First-principles data

formula; space group; theory; E_form [eV atom⁻¹]
ThTe₅; Cmcm; r²SCAN+D4; -0.70
Ge₂As₂Te₅; Cm; r²SCAN+rVV10; -0.01
Li₂PdSn; F-43m; r²SCAN+rVV10; -0.58
KZnGa3P4; P3m1; r2SCAN meta-GGA; -0.51